[DFT (r2SCAN)] AuRu (space group P4/nmm): elastic constant C13 = 149.9 GPa, elastic constant C33 = 243.2 GPa, elastic constant C44 = 48.48 GPa, Poisson's ratio (Hill average) = 0.348, longitudinal speed of sound in a polycrystal = 4.274 km/s, transverse speed of sound in a polycrystal = 2.066 km/s
[optB88-vdW] HfTeH2 (space group R3m): elastic constant C13 = 34.29 GPa, elastic constant C33 = 195.6 GPa, elastic constant C44 = 43.01 GPa, Poisson's ratio (Hill average) = 0.234, longitudinal speed of sound in a polycrystal = 4.343 km/s, transverse speed of sound in a polycrystal = 2.560 km/s
[DFT-PBEsol] CaPbSSe (space group R3m): elastic constant C13 = 42.17 GPa, elastic constant C33 = 89.58 GPa, elastic constant C44 = 45.58 GPa, Poisson's ratio (Hill average) = 0.260, longitudinal speed of sound in a polycrystal = 4.130 km/s, transverse speed of sound in a polycrystal = 2.351 km/s
[DFT-PBEsol] Au2SbSn (space group R3m): elastic constant C13 = 82.18 GPa, elastic constant C33 = 112.1 GPa, elastic constant C44 = 24.05 GPa, Drude plasma energy (mean over directions) = 7.247 eV, Drude plasma energy (in the basal plane) = 6.934 eV, Drude plasma energy (along c) = 7.837 eV
[DFT (LDA)] CaS2 (calcium disulphide) (space group I4/mcm): elastic constant C13 = 30.69 GPa, elastic constant C33 = 115.3 GPa, elastic constant C44 = 40.83 GPa, Poisson's ratio (Hill average) = 0.238, longitudinal speed of sound in a polycrystal = 6.538 km/s, transverse speed of sound in a polycrystal = 3.834 km/s
[DFT-PBEsol] AgPY (space group P-6m2): elastic constant C13 = 53.04 GPa, elastic constant C33 = 139.4 GPa, elastic constant C44 = 57.97 GPa, Drude plasma energy (mean over directions) = 4.000 eV, Drude plasma energy (in the basal plane) = 3.966 eV, Drude plasma energy (along c) = 4.067 eV
[DFT (LDA)] Cd5OS4 (space group I-4m2): elastic constant C13 = 70.20 GPa, elastic constant C33 = 77.38 GPa, elastic constant C44 = 22.76 GPa, Poisson's ratio (Hill average) = 0.397, longitudinal speed of sound in a polycrystal = 4.314 km/s, transverse speed of sound in a polycrystal = 1.780 km/s
[DFT-PBEsol] Ba2ClO3Sc (space group P4/nmm): elastic constant C13 = 42.01 GPa, elastic constant C33 = 94.77 GPa, elastic constant C44 = 29.71 GPa, Poisson's ratio (Hill average) = 0.274, longitudinal speed of sound in a polycrystal = 4.875 km/s, transverse speed of sound in a polycrystal = 2.720 km/s